formula	method	remark	result	experiment
fcc Cu(111)/trigonal MgCl2(0001) interface, coincidence cell 2	r2SCAN+rVV10 with HSE06 band edges	this method failed a lab check: a barrier's change between two metals on one substrate	Schottky barrier height for electrons 2.53 eV; Schottky barrier height for holes 4.47 eV	-
Au(001) on top of ZrO2(001) (tetragonal zirconia structure)	r2SCAN+rVV10 with HSE06 band edges	-	Schottky barrier height for electrons 1.48 eV	Au on ZrO2: Schottky barrier for electrons 3.5 eV (ALD film on (100) Si, internal photoemission)
orthorhombic Ir2Si(010)/B3 AlSb(110) interface	r2SCAN+rVV10 with HSE06 band edges	this method failed a lab check: a barrier's change between two metals on one substrate	Schottky barrier height for electrons 0.671 eV; Schottky barrier height for holes 0.883 eV	-
a-Si0.7Al0.3O1.13N0.48 gate dielectric on 4H-SiC	r2SCAN with hybrid band edges	a learned potential made the glass; this method failed a lab check: barrier for electrons	electron barrier height 2.12 eV	-
ZrSi2 on InAs(001)	r2SCAN with HSE06 band edges	this method failed a lab check: a barrier's change between two contacts on one III–V crystal; this method failed a lab check: a barrier's change between two nitrides or other such compounds on Si or Ge	Schottky barrier height for electrons -0.584 eV; Schottky barrier height for holes 0.833 eV	-
Pb/CdS(0001) stack	r2SCAN with HSE06 band edges	this method failed a lab check: a barrier's change between two contacts on one III–V crystal; this method failed a lab check: a barrier's change between two nitrides or other such compounds on Si or Ge	Schottky barrier height for electrons 0.0616 eV; Schottky barrier height for holes 2.10 eV	Pb on CdS: Schottky barrier for electrons 0.59 eV (300 K, n-type, highest reported value)
orthorhombic Cu3Sn(001)/cubic ZnSe(100) interface	r2SCAN+rVV10 with HSE06 band edges	this method failed a lab check: a barrier's change between two metals on one substrate	Schottky barrier height for electrons 1.30 eV; Schottky barrier height for holes 1.04 eV	-
cubic YB12(110)/cubic CuI(110) interface	r2SCAN+rVV10 with HSE06 band edges	this method failed a lab check: a barrier's change between two metals on one substrate	Schottky barrier height for electrons 2.04 eV; Schottky barrier height for holes 0.515 eV	-